a free-standing (-111) film of 6 cation layers cut from monoclinic (P21/c) ZrO2, bare, doped with 2 Lu for Zr and 1 O vacancy per 44 Å² cell, dopants in the second cation layer by LDA on r2SCAN+rVV10 geometries (remark: not checked against measurements; includes a move of the O vacancy to the surface) => E_sol, Lu from bixbyite Lu2O3, monoclinic ZrO2 given off 0.073 eV per Lu, Δ(E_vac,near − E_vac,far) on doping (faces near to and far from the dopants) -0.65 eV